YSi (Cmcm, no. 63), off-stoichiometric, +0.2 at.% Si | RPBE + dilute-defect thermodynamics (remark: the same calculation in r2SCAN missed its lab check on diffusion in compounds; a lower path may exist) | effective activation energy for diffusion along c via the Si antisite-vacancy pair at 300 °C (formation + migration): 1.90 eV | effective Ea of diffusion by the divacancy mechanism at 300 °C, c direction, sum of formation and migration energies: 4.53 eV | effective activation energy of Si interstitial diffusion along the c axis at 300 °C (formation + migration): 2.47 eV
gaseous SiH2(iPr-amd), name: (N,N'-diisopropylacetamidinato)dihydridosilicon | ωB97M-V//ωB97X-D3(BJ) (remark: not checked against measurements) | AIE: 4.18 eV